- SnAs2Se2Te2 (R3m): r2SCAN+rVV10 formation energy per atom -0.08 eV/atom
- HfZr3Pd2 (P4mm): SevenNet-0 (machine-learned potential) formation energy per atom -0.48 eV/atom
- CaMgSe2 (R-3m): vdW-DF-C09 formation energy per atom -1.77 eV/atom
- ZnCdSn2P2As2 (C2): PBEsol formation energy per atom -0.12 eV/atom
- AuPd (P-6m2): RPA@r2SCAN formation energy per atom -0.06 eV/atom
- ScNi2Ge2 (I4/mmm): LDA (remark: doubtful: it includes the strain energy of another functional's geometry) formation energy per atom -0.62 eV/atom
- Fe6Pt4NiPd (I4/mmm): PBEsol formation energy per atom -0.13 eV/atom
- CrMn2Ni (P4/mmm): optPBE-vdW (remark: doubtful) formation energy per atom 0.01 eV/atom
- CsCd4P3 (P4/mmm): PBEsol formation energy per atom -0.19 eV/atom
- TiVSi2 (Immm): AM05 (remark: doubtful: it includes the strain energy of another functional's geometry) formation energy per atom -0.53 eV/atom
- Zr3S2Se4 (P-3m1): rVV10 formation energy per atom -1.44 eV/atom
- VHf2MoC4 (Pmmm): MACE-MPA-0 (machine-learned potential) formation energy per atom -0.51 eV/atom